Task: estimate the Boltzmann equation in r2SCAN, with K's mass set to 85.5 result for KNdO2 in R-3m (temperature: 300, mass of: K, mass: 85.5).
Answer: mean lattice thermal conductivity at 300 K by the Boltzmann equation in r2SCAN, with one element's mass changed 6.25 W/(m K), lattice thermal conductivity in its best direction at 300 K by the Boltzmann equation in r2SCAN, with one element's mass changed 7.69 W/(m K), lattice thermal conductivity in its worst direction at 300 K by the Boltzmann equation in r2SCAN, with one element's mass changed 3.37 W/(m K), ratio of the best direction's lattice thermal conductivity to the worst's at 300 K by the Boltzmann equation in r2SCAN, with one element's mass changed 2.28, mean lattice thermal conductivity with one isotope of each element at 300 K by the Boltzmann equation in r2SCAN, with one element's mass changed 6.38 W/(m K) and mean width of the phonons, as a share of their frequency, at 300 K by the Boltzmann equation in r2SCAN, with one element's mass changed 2.28 %

Task: estimate the Boltzmann equation in r2SCAN, with Zn's mass set to 24.3 result for alpha-trizinc divanadate (temperature: 300, mass of: Zn, mass: 24.3).
Answer: mean lattice thermal conductivity at 300 K by the Boltzmann equation in r2SCAN, with one element's mass changed 4.39 W/(m K), lattice thermal conductivity in its best direction at 300 K by the Boltzmann equation in r2SCAN, with one element's mass changed 5.37 W/(m K), lattice thermal conductivity in its worst direction at 300 K by the Boltzmann equation in r2SCAN, with one element's mass changed 3.89 W/(m K), ratio of the best direction's lattice thermal conductivity to the worst's at 300 K by the Boltzmann equation in r2SCAN, with one element's mass changed 1.38, mean lattice thermal conductivity with one isotope of each element at 300 K by the Boltzmann equation in r2SCAN, with one element's mass changed 4.40 W/(m K) and mean width of the phonons, as a share of their frequency, at 300 K by the Boltzmann equation in r2SCAN, with one element's mass changed 3.38 %

Task: estimate the Boltzmann equation in r2SCAN, with Ag's mass set to 63.5 result for AgGa5S8 in P-42m, No. 111 (temperature: 300, mass of: Ag, mass: 63.5).
Answer: mean lattice thermal conductivity at 300 K by the Boltzmann equation in r2SCAN, with one element's mass changed 4.74 W/(m K), mean lattice thermal conductivity with one isotope of each element at 300 K by the Boltzmann equation in r2SCAN, with one element's mass changed 4.79 W/(m K), mean width of the phonons, as a share of their frequency, at 300 K by the Boltzmann equation in r2SCAN, with one element's mass changed 1.72 %, share of the lattice thermal conductivity that is tunnelling between modes at 300 K by the Boltzmann equation in r2SCAN, with one element's mass changed 3.36 %, share of the heat-carrying phonons' scattering that is by four-phonon collisions at 300 K by the Boltzmann equation in r2SCAN, with one element's mass changed 16.0 % and free path beyond which half of the heat is carried at 300 K by the Boltzmann equation in r2SCAN, with one element's mass changed 57.0 nm

Q: What does Boltzmann equation in r2SCAN+rVV10, with S's mass set to 79.9 give for Ba4Se3S in I4/mmm, No. 139 (temperature: 300, grain: 20, mass of: S, mass: 79.9)?
A: The mean lattice thermal conductivity at 300 K by the Boltzmann equation in r2SCAN, with one element's mass changed is 6.57 W/(m K), the lattice thermal conductivity in its best direction at 300 K by the Boltzmann equation in r2SCAN, with one element's mass changed is 6.68 W/(m K), the lattice thermal conductivity in its worst direction at 300 K by the Boltzmann equation in r2SCAN, with one element's mass changed is 6.34 W/(m K), the ratio of the best direction's lattice thermal conductivity to the worst's at 300 K by the Boltzmann equation in r2SCAN, with one element's mass changed is 1.05, the mean lattice thermal conductivity with one isotope of each element at 300 K by the Boltzmann equation in r2SCAN, with one element's mass changed is 6.67 W/(m K) and the mean width of the phonons, as a share of their frequency, at 300 K by the Boltzmann equation in r2SCAN, with one element's mass changed is 1.10 %.